Computed values

- HfGaF5 (space group C2/c), Nb substituting for Hf, 1 in 4: DFT (r2SCAN) total magnetic moment per cell 1 Bohr magnetons
- Ta11TiSn2Pb2 (space group C2): DFT (r2SCAN) mean atomic volume 18.8 Å^3/atom
- Al2CuNiLa(100) slab (space group P4/nmm, no. 129), slab thickness = 10.6 Å: DFT (r2SCAN) N(E) within ~0.2 eV of E_F 0.754 states/eV per atom
- NbFeGe (space group Pnma): r2SCAN+rVV10 mean atomic volume 14.0 Å^3/atom
- CoNiCu2 (space group P3m1), (11-20) surface, 5.0 Å film: DFT (PBEsol) workfunction 4.54 eV
- PtMnBaO6 (space group P312, no. 149): CHGNet 0.3.0 (machine-learned potential) elastic stiffness coefficient c44 23.31 GPa, polycrystalline Poisson's ratio ν (Hill average) 0.349, v_L (polycrystal) 4.127 km s⁻¹, polycrystalline shear wave velocity 1.990 km s⁻¹, Debye temperature Θ_D from the average sound velocity 268.4 K
- MoTaSi2C4 (space group P3m1, no. 156): r2SCAN+SOC (remark: doubtful: it includes the strain energy of another functional's geometry) ΔE_f 0.02 eV atom⁻¹
- GaBa4O(100) slab (space group Pmn21, no. 31), slab thickness = 10.6 Å: vdW-DF3-opt2 N(E) within ~0.2 eV of E_F 0.777 states/eV per atom
- SnGeIn4Se8 (space group R3m, no. 160), Ge_Se× (next to 3 In and 1 Sn), 28-atom cell, chemical potentials of the pure elements: PET-MAD-S 1.6 (machine-learned potential) ΔE_f 1.39 eV
- MnMoNbTa (space group P4mm, no. 99): hybrid DFT (HSE06) N(E) within ~0.4 eV of E_F 0.562 states/eV per atom
- YLuO3 (space group R-3), (0001) surface, 5.0 Å film: DFT (r2SCAN) specific surface energy 1.50 J m⁻²
- Pt2NiCu9 (space group P-3m1), (0001) surface, 6.3 Å film: DFT (PBEsol) (remark: doubtful) workfunction 5.13 eV
- PdZr6Te2 (space group P31m, no. 157), V_Zr× (11-fold site), 27-atom cell, chemical potentials of the pure elements: DFT (PBEsol) ΔE_f 2.00 eV
- TlAlAu2Ti2 (space group P-4m2, no. 115): HISS Debye temperature Θ_D from the average sound velocity 278.7 K
- hexagonal AlCsF4 (space group P-62m, no. 189), Ga_Al, 1 out of 6: PET-OMat-S (machine-learned potential) energy of substitution 3.74 eV
- ZrHg3Se2Cl6 (space group P21/c, no. 14): r2SCAN+D3(BJ) calculated widest gap in the density of states around E_F 3.096 eV, calculated gap between the highest occupied and lowest unoccupied levels 3.096 eV
- HoPO4(110) slab (space group I41/amd, no. 141), slab thickness = 7.3 Å: DFT (PBEsol) mean nearest-neighbour distance 1.670 Å, vertical distance between the film's topmost and bottommost nuclei 6.666 Å, minimum distance between any two atoms 1.538 Å
- ordered Ge0.875Si0.125 (space group Pm, no. 6), V_Ge× (site 12 of 14), 64-atom supercell: hybrid DFT (HSE06) calculated gap between the highest occupied and lowest unoccupied levels 0.000 eV
- Zn4Pd2Pt3(11-20) slab (space group P-3m1, no. 164), slab thickness = 6.4 Å: DFT (PBEsol) specific surface energy 1.56 J m⁻²
- Zr5C4N (space group C2/m, no. 12), O_C (site 2 of 2), 1 out of 12: DFT (r2SCAN) energy of substitution -4.24 eV
- IrRuBaGe2(100) slab (space group I-4m2, no. 119), slab thickness = 12.8 Å: PET-OMat-S (machine-learned potential) specific surface energy 1.19 J m⁻²
- Pd6Au5Zn (space group Immm), Pt substituting for Au (site 2 of 3), 10% Pt: DFT (r2SCAN) N(E) within ~0.4 eV of E_F 0.687 states/eV per atom
- corundum-type V2O3(10-11) slab, slab thickness = 4.0 Å: DFT (r2SCAN) workfunction 4.15 eV [experimental value: V2O3 (R-3c): work function 4.9 eV (photoemission spectroscopy)]
- GaInPSb(100) slab (space group Pmm2, no. 25), slab thickness = 14.7 Å: sX-LDA electron affinity 4.34 eV